Calculated properties

the dissociation of adsorbed SiBr$_{2}$Cl into adsorbed SiBr$_{2}$ and adsorbed Cl on the Si-terminated (021) surface of C49-TiSi$_{2}$ (indexed with a < c < b) was studied in rev-vdW-DF2 (remark: this method missed its lab check; the saddle has no imaginary mode on a rigid slab; the barrier may be too low, as DFT didn't follow the whole path), where its activation barrier from the adsorbed reactant equals 0.32 eV. MoCl4 adsorbed on Mo(110) precovered with 5.3 Cl per nm² (1.12 nm² cell) was studied in optB88-vdW//rev-vdW-DF2 (remark: the same calculation in rev-vdW-DF2 missed its lab check on clean surfaces; the layer rearranges into a higher form than its reference, and a lower one may exist; it may split as it lands; an adsorbed state may be short-lived), where its change in adsorption energy from the clean surface (positive if weaker) equals 1.48 eV.